1. the reaction H2* + Cl* → HCl* + H* on Si-terminated tetragonal MoSi2(112): rev-vdW-DF2 TS bond distance of the cleaving H–H bond 1.01 Å, forming H-Cl bond distance at the TS 1.59 Å, absolute value of the transition-state imaginary frequency, frozen slab 601 cm-1, total net Bader charge of the adsorbed species in the TS geometry -0.62 e, ZPE correction to Ea,fwd 0.00 eV
2. alpha-cristobalite SiO2(101) with 4.9 surface hydroxyls per nm² present as single silanols, reaction O-[C3H9Si]* + Ru(EtCp)2 → O-Ru(EtCp)* + [C3H9Si]EtCp (Ru(EtCp)2 = bis(ethylcyclopentadienyl)ruthenium) at a full inhibitor layer of (dimethylamino)trimethylsilane (bound by SiMe3(NMe2) + H* → SiC3H9* + C2H7N; 2.5 per nm²), cell footprint 1.63 nm², gas pressure set to 10 Pa: transition-state theory on ωB97M-V//r2SCAN+rVV10 (remark: not checked against measurements; from a constrained structure, not a true saddle; with estimated vibrations) log10 k_fwd (k_fwd in s⁻¹, adsorbed reactant) at 250 °C -39.9
3. amorphous Ga-Zn oxide (Ga:Zn = 5:1), O atom (bonded to 2 Ga and 1 Zn at 1.86 to 2.04 Å) (the lower in coupling of 2 such), defect-free, quenched sample 2: LAK on r2SCAN geometries (remark: such values missed their lab check; a learned potential made the glass) ¹⁷O quadrupole coupling constant (C_Q) 4.97 MHz
4. ZrCl4 on a clean silicon (100) surface, p(2×2) reconstruction with asymmetric (buckled) dimers, coverage 0.85 per nm², reacted: split into ZrCl2 (on Si) and 2 × Cl (on Si), 2 Zr-Cl bonds opened: ωB97M-V//r2SCAN+rVV10 (remark: the same calculation in r2SCAN+rVV10 missed its lab check; other products may be lower) energy of reactive adsorption from the gas phase, negative for exothermic adsorption -2.67 eV
5. 4H-SiC (P63mc), vacancy-antimony pair (V_Si–Sb_Si), in the lowest-energy configuration along its migration path: DFT (r2SCAN) (remark: a rival form or path lies close; not checked against measurements) defect relaxation volume in charge state -2 at EF = E_VBM 12.0 Å³, charge-state -2 relaxation volume, Fermi level pinned to the conduction band edge 11.3 Å³
6. hydroxylated monoclinic HfO2(-111) slab carrying 2.3 bridging and 2.3 terminal OH groups per square nanometer, band of the torsion of OH bonded to Hf (3 modes per cell), 1.3 nm² per periodic cell: DFT-PBEsol (remark: not checked against measurements; rough, from few k-points) infrared intensity per cell, sum of the two in-plane polarizations 100 km/mol
7. gas-phase dissociative electron attachment e⁻ + GeMeI2 → GeI2⁻ + CH3: PBE0-D3(BJ)//ωB97X-D3(BJ) (remark: not checked against measurements) thermochemical onset at 0 K -0.43 eV
8. gaseous GeCl2(NMe3)⁻, doublet, in loosely held pieces, anion of: dichloro(trimethylamine)germanium: ωB97X-D3(BJ) Hirshfeld atomic charge of Ge -0.17 e, Hirshfeld charge on each Cl atom -0.37 e, Hirshfeld spin population ρ_spin(Ge) 0.83, Hirshfeld spin population on each Cl atom 0.07